Task: estimate the WC result for Al4RuMo (Cmmm, no. 65) (remark: doubtful: it includes the strain energy of another functional's geometry).
Answer: E_f -0.34 eV/atom